{"compound": "Au3Cl3Cs3KRb2", "space_group": "No. 8", "method": "PET-MAD-S 1.6 (machine-learned potential)", "ΔHf [eV per atom]": -1.24}
{"compound": "AuMgPdTi", "space_group": "No. 216", "method": "DFT-PBEsol", "ΔHf [eV per atom]": -0.55}
{"compound": "O4Y2Zn", "space_group": "No. 227", "method": "DFT-r2SCAN", "ΔHf [eV per atom]": -3.05}
{"compound": "MgRhZnZr", "space_group": "No. 216", "method": "PET-OMat-S (machine-learned potential)", "Voigt–Reuss–Hill shear modulus [GPa]": 35.64, "Young's modulus E in the Hill approximation [GPa]": 96.56, "stiffness matrix element C11 [GPa]": 137.5, "stiffness matrix element C12 [GPa]": 97.51, "stiffness matrix element C44 [GPa]": 52.45, "ν_VRH": 0.355}
{"compound": "Bi2Ti4O11", "space_group": "C2/m", "method": "PET-OMat-S (machine-learned potential)", "remark": "without LO-TO splitting", "maximum zone-center phonon frequency (no LO-TO splitting) [cm^-1]": 854}
{"compound": "AlMn", "space_group": "No. 221", "system": "+1% equibiaxial strain in (111)", "method": "DFT-PBEsol", "V/N [Å3/atom]": 12.5}
{"compound": "AlSnZr2", "space_group": "No. 139", "method": "DFT-PBEsol", "stiffness matrix element C13 [GPa]": 84.29, "stiffness matrix element C33 [GPa]": 171.3, "stiffness matrix element C44 [GPa]": 84.06, "ħω_p (directional average) [eV]": 5.483, "in-plane Drude plasma frequency [eV]": 5.744, "Drude plasma energy ħω_p along the c axis [eV]": 4.920}
{"compound": "Eu3InO", "space_group": "No. 221", "method": "DFT-r2SCAN", "V/N [Å3/atom]": 25.5}